B3LYP-D4/C-PCM with no outer waters run on aqueous [Fe(C4H14N3)(OH)(H2O)3]³⁺, octahedral, sextet, ligand bound by 2 amine N, protonated at amine N; ligand, in any protonation state: diethylenetriamine finished: shortest amine N–Fe bond = 2.163 angstrom, maximum Fe–N_amine distance = 2.199 angstrom, Fe–OH distance = 1.868 angstrom, distance from Fe to the nearest coordinated water oxygen = 2.100 angstrom, Fe–H2O bond length (max) = 2.131 angstrom